DFT results

formula, symmetry, case, method, calculated lowest direct band-gap energy E_dir [eV]
AuSe₂NbO₇, #63, in the AgSe₂NbO₇ lattice, SCAN, 1.028